Computed values

Na2Li2CaBi2 (R-3m) was studied in vdW-DF-C09 (remark: without LO-TO splitting), where its highest phonon wavenumber at q = 0 (without LO–TO splitting) equals 342 cm^-1.